Calculated properties

AlLiSe2(110) [I-42d] | r2SCAN meta-GGA | surface energy 0.55 J/m²
Zr$_{2}$O(10$\bar{1}$0) [P$\bar{3}$1m] | r2SCAN meta-GGA | surface energy 1.94 J/m²
Ca3Cu8Sn4 [P63mc], (21-30) surface | r2SCAN meta-GGA | surface energy 1.05 J/m²
ZrS5 [Cmcm], (041) surface | r²SCAN+D4 (remark: perhaps lowered by a distortion) | surface energy 0.23 J/m²
Pb$_{3}$Y$_{5}$(10$\bar{1}$2) [P6$_{3}$/mcm] | r2SCAN meta-GGA | surface energy 0.98 J/m²
NiFeSb$_{4}$(0 1 0) [P2$_{1}$/c] | r2SCAN meta-GGA | surface energy 0.82 J/m²
Ir$_{4}$CrV$_{3}$(1 0 0) [P4/mmm] | r2SCAN meta-GGA | surface energy 2.80 J/m²
SnCu$_{2}$BaS$_{4}$(10$\bar{1}$3) [P3$_{1}$21] | r2SCAN meta-GGA (remark: may be polar) | surface energy 0.55 J/m²
Cr$_{5}$Si(10$\bar{1}$1) [P$\bar{3}$m1] | r2SCAN meta-GGA | surface energy 2.10 J/m²
TaRbO$_{3}$(0001) [R$\bar{3}$] | r2SCAN meta-GGA | surface energy 0.23 J/m²
GaCd$_{2}$CuTe$_{4}$(0 0 1) [I$\bar{4}$2m] | r2SCAN meta-GGA | surface energy 0.43 J/m²
Tl$_{3}$GeTe$_{3}$(1 $\bar{1}$ 0) [P$\bar{1}$] | r²SCAN+rVV10 | surface energy 0.28 J/m²
InSr$_{2}$N(0 0 1) [Cmcm] | r2SCAN meta-GGA | surface energy 0.50 J/m²
rock-salt PbS(1 1 0) | r2SCAN meta-GGA | surface energy 0.30 J/m²
Ti$_{9}$ScN$_{9}$(1 1 0) [P$\bar{1}$] | r2SCAN meta-GGA | surface energy 1.58 J/m²
Zr2Si [I4/mcm], (321) surface | DFT (PBEsol) | surface energy 2.31 J/m²
Ag$_{5}$RhY$_{6}$(1 0 0) [Cmmm] | r2SCAN meta-GGA | surface energy 1.04 J/m²
La3Si2O [Cmmm], (101) surface | r²SCAN+rVV10 | surface energy 0.82 J/m²
Hg$_{3}$AuMg$_{4}$(1 1 0) [P4/mmm] | r2SCAN meta-GGA | surface energy 0.67 J/m²
GdRb$_{3}$Br$_{6}$(1 1 1) [C2] | r²SCAN+rVV10 (remark: perhaps lowered by a distortion) | surface energy 0.19 J/m²
CuAlCl4 [P-42c], (001) surface | r2SCAN meta-GGA | surface energy 0.16 J/m²
NiTa$_{2}$As(1 1 $\bar{2}$) [P2$_{1}$/m], no spin | r2SCAN meta-GGA | surface energy 1.81 J/m²
Os$_{2}$ThGe$_{2}$(0 0 1) [I4/mmm] | DFT (PBEsol) | surface energy 1.45 J/m²
GaCu$_{2}$Te$_{3}$(1 0 1) [Cc] | r²SCAN+rVV10 | surface energy 0.56 J/m²
ordered InAs$_{0.5}$P$_{0.5}$(1 0 0) [P$\bar{4}$m2] | r²SCAN+rVV10 | surface energy 0.76 J/m²
AlGaCu$_{2}$Se$_{4}$(1 0 1) [I$\bar{4}$] | r²SCAN+rVV10 | surface energy 0.59 J/m²
AuPb$_{2}$I$_{7}$(0 1 0) [P$\bar{1}$] | r²SCAN+rVV10 | surface energy 0.16 J/m²
Ti3ON3 [I-43m], (100) surface | r2SCAN meta-GGA | surface energy 1.08 J/m²
MnCo$_{4}$Ba$_{5}$O$_{14}$(1 0 0) [P2$_{1}$] | r²SCAN+U | surface energy 0.71 J/m²
PdTl$_{2}$Br$_{4}$(1 0 0) [P4/mmm] | r²SCAN+rVV10 (remark: may be polar) | surface energy 0.41 J/m²
W$_{2}$Ag$_{2}$O$_{7}$(0 1 0) [P$\bar{1}$] | r2SCAN meta-GGA | surface energy 0.30 J/m²
PdMgLiSb(1 1 1) [F$\bar{4}$3m] | r²SCAN+rVV10 | surface energy 0.80 J/m²